| formula | case | functional | remark | O 1s BE (vs. E_vac of the adsorbate-free surface, one-point calibration to experiment) [eV] | O 1s binding energy shift relative to the substrate peak [eV] |
|---|---|---|---|---|---|
| hydroxylated monoclinic HfO2(-111), with 2.3 terminal OH and 2.3 bridging OH per nm² | surface O atom (bonded to 3 Hf, and to Hf of the adsorbate; 1.0 Å below the adsorbate-free surface's top heavy atom) beside the adsorbed product of the step O-H* + O-Hf(OtBu)3* → (O)2Hf(OtBu)2* + tBuOH (earlier: Hf(OtBu)4 binds at O-H and loses OtBu as tBuOH), coverage 0.76 per nm² | PBEsol ΔSCF on r2SCAN+rVV10 geometries | its lab check passed, but had no case like this; the product may have lower forms | 535.46 | 0.11 |